First-principles data

formula & space group & case & functional & remark & result \\
\hline
MgCN$_{2}$ & No. 122 & - & hybrid DFT (HSE06) & doubtful & hole effective mass m$_{h}$* harmonically averaged over directions 3.293 m₀ \\
ordered CsO$_{4}$I$_{0.5}$Br$_{0.5}$ & No. 119 & - & DFT (r2SCAN) & doubtful: two programs disagree under PBEsol & hole effective mass m$_{h}$* harmonically averaged over directions 5.035 m₀ \\
Y$_{2}$CI$_{2}$ & No. 164 & - & rVV10 & - & hole effective mass m$_{h}$* harmonically averaged over directions 0.454 m₀ \\
Pb8Cd2Te3SSe6 & Pm & - & GAM & - & hole effective mass m$_{h}$* harmonically averaged over directions 0.236 m₀ \\
Mg$_{6}$SSe$_{5}$ & No. 12 & - & DFT-PBEsol & - & hole effective mass m$_{h}$* harmonically averaged over directions 0.367 m₀; shear modulus (VRH average) 45.93 GPa; polycrystalline Young's modulus (Hill) 112.2 GPa; Poisson's ratio (Voigt–Reuss–Hill average) 0.222; longitudinal wave velocity of the polycrystalline aggregate 5.657 km/s; polycrystalline transverse sound velocity 3.381 km/s \\
CoS$_{2}$Cl$_{2}$ & No. 12 & - & LDA+U & - & hole effective mass m$_{h}$* harmonically averaged over directions 0.903 m₀ \\
InRhBr6 & C2 & sheet, 2 layers & vdW-DF-cx & doubtful & hole effective mass m$_{h}$* harmonically averaged over directions 2.896 m₀ \\
Zn3Se2Te & I-4m2 & - & N12 & - & hole effective mass m$_{h}$* harmonically averaged over directions 0.215 m₀ \\
NiCdF$_{4}$ & No. 65 & - & r2SCAN+rVV10 & doubtful & hole effective mass m$_{h}$* harmonically averaged over directions 9.322 m₀ \\
ordered BeIn$_{2}$Si$_{0.5}$Ge$_{0.5}$N$_{4}$ & No. 38 & - & EV93 & - & hole effective mass m$_{h}$* harmonically averaged over directions 0.402 m₀ \\
Bi$_{2}$Ba$_{2}$O$_{2}$Te$_{3}$ & No. 12 & - & DFT-PBEsol & doubtful & hole effective mass m$_{h}$* harmonically averaged over directions 0.313 m₀ \\
MgCdZn2Se4 & Cm & - & DFT (r2SCAN) & - & hole effective mass m$_{h}$* harmonically averaged over directions 0.351 m₀ \\